Simulation summary

tetragonal TiNi₁₅Al₄ in P4/mmm, no. 123, ε_biax = +1.5% in the (110) plane by LAK → energy relative to the unstrained cell 6.089 meV/atom, mean in-plane stress, positive in tension 5.134 GPa
TaS₂ (tantalum disulfide), free-standing 2D crystal, in-plane ε_xx = ε_yy = -1% by PET-OMat-S (machine-learned potential) → energy relative to the unstrained cell 2.904 meV/atom, mean in-plane stress, positive in tension -1.490 N/m
CsSrCl3 in Cm, +0.75% uniaxial strain along [100] by PET-OMAD-S+D3(BJ) (machine-learned potential) (remark: doubtful) → energy relative to the unstrained cell 0.203 meV/atom, uniaxial stress, positive in tension 0.143 GPa
tetragonal Nd₂SbO₂ in I4/mmm, no. 139, ε_biax = +1% in the (110) plane by PET-OMat-S (machine-learned potential) → energy relative to the unstrained cell 1.891 meV/atom, mean in-plane stress, positive in tension 1.343 GPa